With HSE06 on r2SCAN geometries, we obtain for an H atom (neighbours In at 1.93 Å (which has 5 O), In at 1.96 Å (5 O); nearest O at 2.72 and 2.72 Å) at an O vacancy holding one H (charge +1; as H on metal; the missing O was bonded to 3 In; nearest metals In at 1.9 Å, In at 2.3 Å, In at 2.6 Å, Zn at 3.3 Å and Zn at 3.3 Å) in amorphous In-Zn oxide (In:Zn = 1:1) (remark: such values missed their lab check, which had only other elements; a learned potential made the glass; includes a lasting rearrangement of the glass) a ²H NMR quadrupolar coupling parameter C_Q of 0.061 MHz and an EFG asymmetry parameter η of 0.05. With r2SCAN, we obtain for an H atom (of a hydroxyl; nearest O at 0.992 and 1.79 Å; its O has Zn at 2.02 Å (which has 4 O), In at 2.18 Å (6 O), In at 2.37 Å (6 O)) at interstitial H (charge +1; as a hydroxyl; nearest metals Zn at 2.4 Å, In at 2.6 Å, In at 2.7 Å, In at 3.0 Å and In at 3.1 Å) in amorphous In-Zn mixed oxide with a molar In-to-Zn ratio of 5:1 (remark: such values missed their lab check, which had only other elements; a learned potential made the glass) a ²H NMR quadrupolar coupling parameter C_Q of 0.214 MHz and an EFG asymmetry parameter η of 0.06. With LAK on r2SCAN geometries, we obtain for an H atom (of a hydroxyl; nearest O at 0.978 and 2.07 Å; its O has Ga at 1.95 Å (which has 4 O), In at 2.33 Å (6 O), In at 2.34 Å (6 O)) at an O vacancy holding two H (charge +2; as one H on metal and a hydroxyl; the missing O was bonded to 4 In; nearest metals In at 2.1 Å, In at 2.2 Å, In at 2.5 Å, In at 2.6 Å and Ga at 3.6 Å) in amorphous In-Ga mixed oxide with a molar In-to-Ga ratio of 2:1 (remark: such values missed their lab check, which had only other elements; a learned potential made the glass) a ²H NMR quadrupolar coupling parameter C_Q of 0.260 MHz and an EFG asymmetry parameter η of 0.06. With HSE06 on r2SCAN geometries, we obtain for an H atom (neighbours In at 1.90 Å (which has 5 O); nearest O at 2.28 and 2.56 Å; H at 1.264 Å) at two interstitial H from a split H2 (charge 0; as one H on metal and a hydroxyl; the metals nearest to either H are In at 1.9 Å, Zn at 2.4 Å, Zn at 2.4 Å, Zn at 2.5 Å and Zn at 2.5 Å) in non-crystalline In–Ga–Zn oxide with [In]:[Ga]:[Zn] = 2:1:2 (remark: such values missed their lab check, which had only other elements; a learned potential made the glass) a ²H NMR quadrupolar coupling parameter C_Q of 0.037 MHz and an EFG asymmetry parameter η of 0.74. Calculations on an H atom (of a hydroxyl; nearest O at 1.043 and 1.44 Å; its O has Ga at 1.88 Å (which has 4 O), Ga at 1.89 Å (5 O)) at interstitial H (charge +1; as a hydroxyl; nearest metals Ga at 2.3 Å, Ga at 2.6 Å, Ga at 2.8 Å, Ga at 2.8 Å and Ga at 2.8 Å) in amorphous In-Ga mixed oxide with a molar In-to-Ga ratio of 1:5 with r2SCAN (remark: such values missed their lab check, which had only other elements; a learned potential made the glass) yield a ²H NMR quadrupolar coupling parameter C_Q of 0.118 MHz and an EFG asymmetry parameter η of 0.09. Calculations on an H atom (neighbours Ga at 1.63 Å (which has 3 O), Zn at 1.89 Å (3 O); nearest O at 2.64 and 2.74 Å) at an O vacancy holding one H (charge +1; as H on metal; the missing O was bonded to 1 In, 1 Ga and 2 Zn; nearest metals Ga at 1.8 Å, Zn at 2.2 Å, In at 2.5 Å, Zn at 2.9 Å and Ga at 3.2 Å) in non-crystalline In–Ga–Zn oxide with [In]:[Ga]:[Zn] = 1:1:2 with HSE06 on r2SCAN geometries (remark: such values missed their lab check, which had only other elements; a learned potential made the glass) yield a ²H NMR quadrupolar coupling parameter C_Q of 0.070 MHz and an EFG asymmetry parameter η of 0.30. With HSE06 on r2SCAN geometries, we obtain for an H atom (neighbours Zn at 1.77 Å (which has 2 O), Zn at 1.95 Å (4 O), Zn at 2.05 Å (2 O); nearest O at 2.55 and 2.73 Å) at an O vacancy with one H 2.6 Å away (charge -1; as H on metal; the missing O was bonded to 1 Ga and 2 Zn; the metals nearest to the vacant site are Zn at 1.4 Å, Zn at 1.5 Å, Zn at 1.8 Å, Ga at 2.5 Å and Zn at 2.9 Å) in amorphous Ga-Zn mixed oxide with a molar Ga-to-Zn ratio of 1:5 (remark: such values missed their lab check, which had only other elements; a learned potential made the glass; it may ionize in a larger cell; metals trap two of the electrons, and in HSE06 such forms are almost never as stable as charge +1) a ²H NMR quadrupolar coupling parameter C_Q of 0.032 MHz and an EFG asymmetry parameter η of 0.58. Calculations on an H atom (neighbours Ga at 1.55 Å (which has 3 O); nearest O at 2.73 and 2.88 Å; H at 2.28 Å) at an O vacancy holding two H (charge 0; as two H on metals; the missing O was bonded to 3 Ga; nearest metals Ga at 2.1 Å, Ga at 2.3 Å, Ga at 2.9 Å, Zn at 3.0 Å and Ga at 3.2 Å) in non-crystalline In–Ga–Zn oxide with [In]:[Ga]:[Zn] = 1:4:1 with HSE06 on r2SCAN geometries (remark: such values missed their lab check, which had only other elements; a learned potential made the glass; includes a lasting rearrangement of the glass) yield a ²H NMR quadrupolar coupling parameter C_Q of 0.076 MHz and an EFG asymmetry parameter η of 0.02.